DFT results

Calculations on ordered ZrS1.75Se0.25 [Pm] with PBE+D3(BJ) yield a direction-averaged hole mass mh (harmonic mean) of 0.340 m_0.